DFT results

Formula, Space group, System, Theory, Result
monoclinic Sc2In3AlN6, "Pm, No. 6", uniaxial strain ε = +1% along [100], DFT (PBEsol), volume 12 Å³/atom
trigonal Ag3HBr2, "P-3m1, No. 164", -, DFT (PBE), hole mass (harmonic mean over directions) 0.251 m_e